Computed values

Calculations on Ca₃MgO (space group Pm3̄m) with DFT (r2SCAN) yield a states at the Fermi level of 0.52 per eV per atom.